At the GGA-PBEsol level, ordered GaP<sub>0.5</sub>As<sub>0.25</sub>Sb<sub>0.25</sub> [I-4] shows a single-crystal elastic constant C13 of 50.74 GPa, a single-crystal elastic constant C33 of 110.8 GPa, a single-crystal elastic constant C44 of 56.09 GPa, a Poisson's ratio (Voigt–Reuss–Hill average) of 0.243, a Vickers hardness H<sub>V</sub> from an empirical formula of 6.640 GPa and a longitudinal wave velocity of the polycrystalline aggregate of 5.124 km/s.

At the HSE level, FeInRh<sub>2</sub> [P4/mmm] shows a single-crystal elastic constant C13 of 152.3 GPa, a single-crystal elastic constant C33 of 251.0 GPa, a single-crystal elastic constant C44 of 104.2 GPa, a highest spin magnetic moment among all atomic sites of 3.746 μ_B and a Poisson's ratio (Voigt–Reuss–Hill average) of 0.308.

According to GGA-PBEsol, MoS<sub>4</sub>Sr [I4<sub>1</sub>/a] has a single-crystal elastic constant C13 of 29.51 GPa, a single-crystal elastic constant C33 of 50.21 GPa, a single-crystal elastic constant C44 of 12.26 GPa, a Poisson's ratio (Voigt–Reuss–Hill average) of 0.377, a longitudinal wave velocity of the polycrystalline aggregate of 3.885 km/s and a shear sound speed (polycrystalline) of 1.729 km/s.

According to HSE, HfPd<sub>2</sub>Sr [P4/mmm] has a single-crystal elastic constant C13 of 43.09 GPa, a single-crystal elastic constant C33 of 128.2 GPa, a single-crystal elastic constant C44 of 21.57 GPa, a Poisson's ratio (Voigt–Reuss–Hill average) of 0.315, a longitudinal wave velocity of the polycrystalline aggregate of 3.655 km/s and a shear sound speed (polycrystalline) of 1.898 km/s.

At the PBEsol+SOC level, As<sub>2</sub>HgNa<sub>2</sub>Rb<sub>2</sub> [R-3m] shows a single-crystal elastic constant C13 of 10.28 GPa, a single-crystal elastic constant C33 of 39.07 GPa, a single-crystal elastic constant C44 of 1.09 GPa, a Poisson's ratio (Voigt–Reuss–Hill average) of 0.396, a longitudinal wave velocity of the polycrystalline aggregate of 2.348 km/s and a shear sound speed (polycrystalline) of 0.973 km/s.

At the GGA-PBEsol level, PtPd2Al [P4/mmm] shows a single-crystal elastic constant C13 of 180.3 GPa, a single-crystal elastic constant C33 of 280.5 GPa, a single-crystal elastic constant C44 of 108.0 GPa, a Poisson's ratio (Voigt–Reuss–Hill average) of 0.339, a longitudinal wave velocity of the polycrystalline aggregate of 4.990 km/s and a shear sound speed (polycrystalline) of 2.463 km/s.

According to HSE, AuLaPd<sub>2</sub> [P4/mmm] has a single-crystal elastic constant C13 of 79.03 GPa, a single-crystal elastic constant C33 of 152.8 GPa, a single-crystal elastic constant C44 of 12.46 GPa, a Poisson's ratio (Voigt–Reuss–Hill average) of 0.398, a longitudinal wave velocity of the polycrystalline aggregate of 3.449 km/s and a shear sound speed (polycrystalline) of 1.420 km/s.

According to GGA-PBEsol, Ag<sub>2</sub>GeS<sub>4</sub>Zn [I-42m] has a single-crystal elastic constant C13 of 62.78 GPa, a single-crystal elastic constant C33 of 101.9 GPa, a single-crystal elastic constant C44 of 29.25 GPa, a Poisson's ratio (Voigt–Reuss–Hill average) of 0.359, a longitudinal wave velocity of the polycrystalline aggregate of 4.549 km/s and a shear sound speed (polycrystalline) of 2.133 km/s.

At the GGA-PBEsol level, Al<sub>6</sub>GaP<sub>7</sub> [I-4m2] shows a single-crystal elastic constant C13 of 65.48 GPa, a single-crystal elastic constant C33 of 128.4 GPa, a single-crystal elastic constant C44 of 60.23 GPa, a Poisson's ratio (Voigt–Reuss–Hill average) of 0.272, a Vickers hardness H<sub>V</sub> from an empirical formula of 7.043 GPa and a longitudinal wave velocity of the polycrystalline aggregate of 7.560 km/s.

According to GGA-PBEsol, BGa<sub>3</sub>P<sub>4</sub> [P-4m2] has a single-crystal elastic constant C13 of 67.58 GPa, a single-crystal elastic constant C33 of 174.2 GPa, a single-crystal elastic constant C44 of 76.69 GPa, a Poisson's ratio (Voigt–Reuss–Hill average) of 0.238, a Vickers hardness H<sub>V</sub> from an empirical formula of 9.528 GPa and a longitudinal wave velocity of the polycrystalline aggregate of 6.751 km/s.

According to HSE, O<sub>9</sub>Sr<sub>3</sub>Ti<sub>2</sub>Zr [P-3m1] has a single-crystal elastic constant C13 of 112.4 GPa, a single-crystal elastic constant C33 of 310.6 GPa, a single-crystal elastic constant C44 of 118.1 GPa, a Poisson's ratio (Voigt–Reuss–Hill average) of 0.246, a longitudinal wave velocity of the polycrystalline aggregate of 7.944 km/s and a shear sound speed (polycrystalline) of 4.613 km/s.

According to GGA-PBEsol, Co<sub>2</sub>LaSi [R-3m] has a single-crystal elastic constant C13 of 72.76 GPa, a single-crystal elastic constant C33 of 155.0 GPa, a single-crystal elastic constant C44 of 17.94 GPa, a Poisson's ratio (Voigt–Reuss–Hill average) of 0.341, a longitudinal wave velocity of the polycrystalline aggregate of 4.544 km/s and a shear sound speed (polycrystalline) of 2.230 km/s.